Calculated properties

We ran r²SCAN+rVV10 on the etch step (*Si)(*SiH)2Si(OH) + OH(g) → (*SiH)2Si(OH)2 + *Si• (OH• breaking the Si-Si back bond) on (110) surface of silicon with one H atop every top-layer Si atom (1.25 nm² cell) (remark: not checked against measurements) and found that its reaction energy ΔE_r from the isolated reactants to the product is -2.52 eV.
When O2* → 2 O* over hfac-covered Ir(111) at an hfac density of 1.9 nm⁻² (1.61 nm² cell, hfac: hexafluoroacetylacetonate) is calculated with RPBE//rev-vdW-DF2 (remark: not checked against measurements), the reaction energy relative to isolated adsorbed species, without coadsorbate interactions is -2.13 eV.
When the reaction Si-O + CH3OH → Si-OCH3 + H-O of one molecule with one Si-O bond in amorphous SiOC (9 at.% C, no H, modeled as Si42C10O64) (at one 1.66 Å bond picked as typical, with the attacked Si bonded to 3 O and 1 C, and the leaving O to 2 Si at an angle of 129° to the bond) is calculated with PBE0-D3(BJ) on r²SCAN+rVV10 geometries (remark: the same calculation in r2SCAN+rVV10 missed its lab check on reaction energies; the glass is a bond-switching model), the reaction energy relative to the gas-phase molecule and the pristine glass (negative = exothermic) is 0.67 eV.
We ran r²SCAN+rVV10//rev-vdW-DF2 on the reaction CHNH* → CH* + NH* on Al/Ni-terminated NiAl(110) precovered with 5.3 Al(CH3) per nm² (0.94 nm² cell) (remark: not checked against measurements; an adsorbed state may be short-lived) and found that its reaction energy relative to isolated adsorbed species, without coadsorbate interactions is -0.03 eV.
We ran RPBE//rev-vdW-DF2 on the step in which adsorbed Si3H8 and adsorbed Cl react to give adsorbed SiH3SiH2SiH2 and adsorbed HCl on Si/Ti-terminated Ti5Si3(0001) (remark: not checked against measurements; the program warned about an electronic state; an adsorbate has partly split) and found that its reaction energy relative to isolated adsorbed species, without coadsorbate interactions is 1.82 eV.
We ran PBE0-D3(BJ) on r²SCAN+rVV10 geometries on the reaction Ge-Ge + HF → Ge-F + H-Ge of one molecule with one Ge-Ge bond in GeSe with an amorphous structure (at one 2.5 Å bond picked as typical, with the attacked Ge bonded to 2 Se and 2 Ge, and the leaving Ge to 2 Se and 2 Ge at angles of 92°, 99° and 144° to the bond) (remark: the same calculation in r2SCAN+rVV10 missed its lab check on reaction energies; a learned potential made the glass) and found that its reaction energy relative to the gas-phase molecule and the pristine glass (negative = exothermic) is 0.53 eV.
When the reaction RhCl(PF3)2* → Rh(PF3)2* + Cl* on Rh(100) is calculated with RPBE//rev-vdW-DF2 (remark: this method puts whole depositions too far uphill; a bond is so stretched that an adsorbate may be little more than its pieces; a ligand is bound by another atom than usual), the reaction energy relative to isolated adsorbed species, without coadsorbate interactions is 0.02 eV.
When the etch step ClF3(g) → ClF (on 1 As) + 2 F (each on 1 Ga) (ClF3 breaking its Cl-F bond) on clean GaAs(110) (1.35 nm² cell) is calculated with HSE06-D3(BJ)//r²SCAN+rVV10 (remark: not checked against measurements; a lower product lies off this path), the energy of the product state with respect to the non-interacting reactants is -3.93 eV.
We ran r²SCAN on r²SCAN+rVV10 geometries on the reaction B-O + H2 → B-H + H-O of one molecule with one B-O bond in Si30B8O72 model of borosilicate glass with four B for every 15 Si (at one 1.36 Å bond picked as typical, with the attacked B bonded to 3 O, and the leaving O to 1 B and 1 Si at an angle of 125° to the bond) (remark: the same calculation in r2SCAN+rVV10 missed its lab check on reaction energies; the glass is a bond-switching model; the attacked bond doesn't fully break) and found that its reaction energy relative to the gas-phase molecule and the pristine glass (negative = exothermic) is 0.99 eV.
When the reaction SiI3OCH(CH2N(CH3)2)(CH3)* → dmap* + SiI3* on Ni/Si-terminated NiSi(010) (axes b < a < c) (dmap: 1-dimethylamino-2-propoxide) is calculated with rev-vdW-DF2 (remark: not checked against measurements; the surface itself rearranges; an adsorbate has partly split), the reaction energy relative to isolated adsorbed species, without coadsorbate interactions is -1.57 eV.
We ran optB88-vdW//rev-vdW-DF2 on the reaction CH3OH* → CH3* + OH* on Ru(0001) precovered with 1.3 hfac per nm² (1.59 nm² cell, hfac: hexafluoroacetylacetonate) (remark: not checked against measurements) and found that its reaction energy relative to isolated adsorbed species, without coadsorbate interactions is -0.63 eV.
When the reaction Hf-O + NH3 → Hf-NH2 + H-O of one molecule with one Hf-O bond in La2Hf2O7 with an amorphous structure (at one 2.03 Å bond picked for a low transition state, with the attacked Hf bonded to 6 O, and the leaving O to 1 Hf and 3 La at angles of 87°, 95° and 96° to the bond) is calculated with rev-vdW-DF2 on r²SCAN+rVV10 geometries (remark: the same calculation in r2SCAN+rVV10 missed its lab check on reaction energies; a learned potential made the glass; other bonds change too; the search is unsure in glasses with a metal; the attacked bond doesn't fully break), the reaction energy relative to the gas-phase molecule and the pristine glass (negative = exothermic) is 0.52 eV.
When Al(CH3)2Cl(a) → Al(CH3)Cl(a) + CH3(a) at the Al-terminated Ni2Al3(10-11) surface is calculated with r²SCAN+rVV10//rev-vdW-DF2 (remark: this method puts whole depositions too far uphill), the reaction energy relative to isolated adsorbed species, without coadsorbate interactions is -0.20 eV.
When the formation of SiHCl2* and Cl* from SiHCl3* on the Co/Si-terminated CoSi(100) slab with CH2CHCH2 preadsorbed at a surface density of 3.4 nm⁻² (1.17 nm² cell) is calculated with RPBE//rev-vdW-DF2 (remark: not checked against measurements; the layer rearranges into a higher form than its reference, and a lower one may exist), the reaction energy relative to isolated adsorbed species, without coadsorbate interactions is -0.15 eV.
We ran r²SCAN+rVV10 on the etch step *SnF2 + HF(g) → *SnF2-F + H (on 1 O) (HF splitting its H-F bond; once the site has reacted with 2 HF) on adsorbate-free rutile SnO2(110) (1.29 nm² cell) (remark: not checked against measurements; sensitive to the slab's thickness) and found that its energy of the product state with respect to the non-interacting reactants is 0.41 eV.
We ran r²SCAN+rVV10//rev-vdW-DF2 on the reaction MoO2(acac)2* + H* → MoO2(acac)* + Hacac* on Mo(111) (Hacac: acetylacetone (enol), acac: acetylacetonate) (remark: this method puts whole depositions too far uphill) and found that its reaction energy relative to isolated adsorbed species, without coadsorbate interactions is -0.18 eV.
When SiH4* ⟶ SiH3* + H* on a 17.7 nm⁻² Pt-precovered, Si-terminated PtSi(011) surface (b < a < c) (1.58 nm² cell) is calculated with rev-vdW-DF2 (remark: not checked against measurements; an adsorbed state may be short-lived; it may split as it lands; a bond is so stretched that an adsorbate may be little more than its pieces), the reaction energy relative to isolated adsorbed species, without coadsorbate interactions is -1.86 eV.
We ran RPBE//r²SCAN+rVV10 on the etch step *Ti + *I → TiI(g) (the Ti is an adatom, and takes I from the terrace) on Ti(0001) at a terrace loading of 0.8 I/nm² (1.19 nm² cell) (remark: not checked against measurements; its electronic state is in doubt; r2SCAN+rVV10's magnetism here may be an artefact; the open-shell product is less sure) and found that its reaction energy to the separated products is 4.07 eV and its desorption energy of the product molecule is 4.17 eV.
When the reaction Si-CH3 + HBr → Si-Br + CH4 of one molecule with one Si-CH3 bond in amorphous SiC:H with a hydrogen content of 42 at.% (simulation cell Si40C44H60) (at one 1.89 Å bond picked as typical, with the attacked Si bonded to 4 C, and the leaving C to 3 H and 1 Si at angles of 111°, 111° and 112° to the bond) is calculated with r²SCAN+rVV10 (remark: this method missed its lab check on reaction energies; the glass is a bond-switching model), the reaction energy ΔE (from the isolated molecule and bare glass, byproduct released as gas, negative if favorable) is -1.30 eV.
When the reaction Si-O + HCl → Si-Cl + H-O of one molecule with one Si-O bond in low-density amorphous SiO2 network (mean over 3 typical bonds) is calculated with r²SCAN on r²SCAN+rVV10 geometries (remark: the same calculation in r2SCAN+rVV10 missed its lab check on reaction energies; the glass is a bond-switching model), the reaction energy relative to the gas-phase molecule and the pristine glass (negative = exothermic) is 1.20 eV.
We ran RPBE//rev-vdW-DF2 on the decomposition of adsorbed SiBrCl2 to adsorbed SiBrCl and adsorbed Cl on silicon-terminated HfSi(210) (indexed with b < c < a) (remark: not checked against measurements) and found that its reaction energy relative to isolated adsorbed species, without coadsorbate interactions is -0.29 eV.
We ran optB88-vdW//rev-vdW-DF2 on the reaction Cu(hfac)(cod)* → Cu(cod)* + hfac* on Al/Cu-terminated θ-CuAl2(101) (cod: 1,5-cyclooctadiene, hfac: hexafluoroacetylacetonate) (remark: this method puts whole depositions too far uphill; the surface itself rearranges) and found that its reaction energy relative to isolated adsorbed species, without coadsorbate interactions is -0.45 eV.
When adsorbed CH3CH splitting into adsorbed CH3 and CH on the C54-TiSi2(131) slab (Si/Ti-terminated, axes a < b < c) is calculated with r²SCAN+rVV10//rev-vdW-DF2 (remark: not checked against measurements), the reaction energy relative to isolated adsorbed species, without coadsorbate interactions is 0.00 eV.
We ran rev-vdW-DF2 on r²SCAN+rVV10 geometries on the reaction Si-O + CH3OH → Si-OCH3 + H-O of one molecule with one Si-O bond in porous organosilicate glass (SiCOH) with two methyl groups to three Si (modelled as Si27C18O45H54) (at one 1.62 Å bond picked as typical, with the attacked Si bonded to 3 O and 1 C, and the leaving O to 2 Si at an angle of 139° to the bond) (remark: the same calculation in r2SCAN+rVV10 missed its lab check on reaction energies; the glass is a bond-switching model) and found that its reaction energy relative to the gas-phase molecule and the pristine glass (negative = exothermic) is 0.16 eV.